DFT results

[r2SCAN] amorphous InGaZnO_x (In/Ga/Zn molar ratio 2/2/1), O atom (bonded to 2 Ga and 1 Zn; 3.88 Å from the defect) at interstitial H (charge -1; as a hydroxyl; nearest metals Zn at 2.5 Å, Ga at 2.5 Å, In at 2.7 Å, Ga at 2.8 Å and Ga at 2.8 Å) (remark: such values missed their lab check; a learned potential made the glass; metals trap two of the electrons, and in HSE06 such forms are almost never as stable as charge +1): ¹⁷O quadrupole coupling constant (C_Q) = 5.43 MHz, quadrupolar asymmetry parameter ηQ = 0.47
[LAK on r2SCAN geometries] low-density a-InGaZnO4 model with ρ = 5.53 g·cm⁻³, O atom (neighbours Ga at 1.90 Å (which has 4 O), Zn at 1.96 Å (5 O), In at 2.07 Å (4 O); 2.66 Å from the defect) at an O vacancy (charge 0; the missing O was bonded to 4 In; nearest metals In at 2.0 Å, In at 2.1 Å, In at 2.5 Å, In at 2.5 Å and Ga at 3.5 Å) (remark: such values missed their lab check; a learned potential made the glass): ¹⁷O quadrupole coupling constant (C_Q) = 3.88 MHz, quadrupolar asymmetry parameter ηQ = 0.50
[HSE06 on r2SCAN geometries] amorphous InGaZnO_x (In/Ga/Zn molar ratio 4/2/3), O atom (bonded to 3 In and 1 Ga; 2.97 Å from the defect) at interstitial H (charge -1; as H on metal; nearest metals In at 1.7 Å, In at 2.4 Å, In at 3.1 Å, Zn at 3.3 Å and Zn at 3.6 Å) (remark: such values missed their lab check; a learned potential made the glass; usually not the lowest form at this charge; the sign means little, as η is near 1): ¹⁷O quadrupole coupling constant (C_Q) = 2.20 MHz
[r2SCAN] amorphous In-Ga-Zn oxide (In:Ga:Zn = 1:1:2), O atom (bonded to 2 Ga and 1 Zn; 3.27 Å from the defect) at an O vacancy (charge +2; the missing O was bonded to 2 Ga and 1 Zn; nearest metals Ga at 1.7 Å, Zn at 1.9 Å, Ga at 1.9 Å, Zn at 3.3 Å and In at 3.3 Å) (remark: such values missed their lab check; a learned potential made the glass; the structure isn't a minimum in HSE06; includes a lasting rearrangement of the glass): ¹⁷O quadrupole coupling constant (C_Q) = 5.60 MHz, quadrupolar asymmetry parameter ηQ = 0.21
[r2SCAN] amorphous InGaZnO_x (In/Ga/Zn molar ratio 3/1/2), O atom (bonded to 2 In, 1 Ga and 1 Zn; 3.10 Å from the defect) at an O vacancy (charge +2; the missing O was bonded to 1 In, 1 Ga and 2 Zn; nearest metals Zn at 2.3 Å, In at 2.7 Å, Zn at 2.7 Å, Ga at 2.9 Å and Ga at 3.3 Å) (remark: such values missed their lab check; a learned potential made the glass): ¹⁷O quadrupole coupling constant (C_Q) = 3.56 MHz, quadrupolar asymmetry parameter ηQ = 0.71
[LAK on r2SCAN geometries] amorphous In-Zn-O with In:Zn = 1:1, O atom (bonded to 4 In; 2.73 Å from the defect) at interstitial H (charge -1; as a hydroxyl; nearest metals Zn at 2.0 Å, In at 2.4 Å, In at 2.7 Å, In at 2.7 Å and In at 3.0 Å) (remark: such values missed their lab check; a learned potential made the glass; metals trap two of the electrons, and in HSE06 such forms are almost never as stable as charge +1): ¹⁷O quadrupole coupling constant (C_Q) = -2.09 MHz
[r2SCAN with semicore states] amorphous In-Ga-Zn oxide (In:Ga:Zn = 5:1:6), O atom (bonded to 1 Ga and 3 Zn at 1.83 to 2.14 Å), defect-free, quenched sample 1 (remark: such values missed their lab check; a learned potential made the glass): ¹⁷O quadrupole coupling constant (C_Q) = -2.72 MHz
[LAK on r2SCAN geometries] amorphous InGaZnO_x (In/Ga/Zn molar ratio 2/1/2), O atom (bonded to 3 In; 3.83 Å from the defect) at interstitial H (charge -1; as a hydroxyl; nearest metals Zn at 2.4 Å, Ga at 2.5 Å, Ga at 2.6 Å, In at 2.8 Å and Ga at 2.8 Å) (remark: such values missed their lab check; a learned potential made the glass; the structure isn't a minimum in HSE06; it may ionize in a larger cell; metals trap two of the electrons, and in HSE06 such forms are almost never as stable as charge +1; includes a lasting rearrangement of the glass): ¹⁷O quadrupole coupling constant (C_Q) = 3.81 MHz